First-principles data

Crystal; Symmetry; System; Functional; Remark; Isotropic component of the aluminum-27 hyperfine interaction [MHz]; b(²⁷Al) = (A_∥ − A_iso)/2 [MHz]
wurtzite AlN; P63mc; Pt on Al's site, charge -1, spin 1, about Cs symmetry, nucleus: Al with 4 N at 1.85 to 1.91 Å, 3.03 Å from the atom with the most spin; HSE; the isotropic part lacks core polarization; -3.94; 0.54
α-aluminum oxide; -; vacancy–hafnium defect pair (V_O–Hf_Al), charge -1, spin 1, about C1 symmetry, nucleus: Al with 5 O at 1.88 to 2.02 Å, 3.02 Å from the atom with the most spin; PBEsol on HSE06 geometries; "the ground state is unsure; the isotropic part lacks core polarization"; 84.7; 3.99